## hydrogenated amorphous Si network (H₁₂Si₁₀₈) in which 10% of the atoms are H, one H2 molecule, at one cell's bottleneck, in a ring of 12 Si atoms, centred 1.46 Å from the nearest atom of the undisturbed glass, closest contact H to H 1.70 Å, at the transition state
r2SCAN+rVV10 results
remark: a learned potential made the glass; for the intact gas, which may also react with the glass
total Bader charge of the molecule: -0.05 e
guest molecule bond length: 0.744 Å
largest atomic displacement u_max (glass atoms only): 0.47 Å
strain energy E_strain of the host glass: 0.32 eV

## densified vitreous SiO₂, one CH4 molecule, at the transition state in the bottleneck of one simulation cell, within a ring of 7 Si and 7 O, centered 1.84 Å from the nearest atom of the unperturbed glass, shortest contact H···O 1.99 Å
r2SCAN+rVV10 results
remark: the glass is a bond-switching model
total Bader charge of the molecule: 0.00 e
maximum intramolecular bond distance: 1.081 Å
largest atomic displacement u_max (glass atoms only): 0.68 Å
strain energy E_strain of the host glass: 1.71 eV

## phosphosilicate glass (PSG) with P:Si = 1:8 (Si₃₂P₄O₇₄ model), one N2 molecule, saddle-point configuration at one model cell's migration bottleneck, inside a ring containing 8 Si, 2 P and 10 O, centre 2.22 Å from the nearest atom of the guest-free glass, minimum guest–host distance 2.73 Å (N–O)
r2SCAN+rVV10 results
remark: the glass is a bond-switching model
total Bader charge of the molecule: -0.02 e
guest molecule bond length: 1.112 Å
largest atomic displacement u_max (glass atoms only): 1.03 Å
strain energy E_strain of the host glass: 0.61 eV

## amorphous SiO2 with one OH group to six Si (modelled as Si36O75H6), one H2O molecule, at one cell's lowest site, centred 2.35 Å from the nearest atom of the undisturbed glass, closest contact O to H 1.59 Å, at rest
r2SCAN+rVV10 results
remark: the glass is a bond-switching model
total Bader charge of the molecule: 0.02 e
maximum intramolecular bond distance: 0.975 Å
largest atomic displacement u_max (glass atoms only): 1.19 Å
strain energy E_strain of the host glass: 0.18 eV